formula	case	theory	remark	closest bonding distance of adsorbate Ru to surface Re [angstrom]	closest bonding distance of adsorbate C to surface Re [angstrom]	largest adsorption-induced change in Ru-C bond length [angstrom]	largest Δd(C-C) on adsorption [angstrom]	largest adsorption-induced change in C-H bond length [angstrom]
ruthenocene (RuCp2) on the adsorbate-free Re(0001) surface	coverage 0.95 per nm², intact	r2SCAN+rVV10	partly dissociated, with a bond stretched by over 18%; at best metastable, as a reacted form is lower in r2SCAN+rVV10	2.56	2.29	2.416	0.079	0.016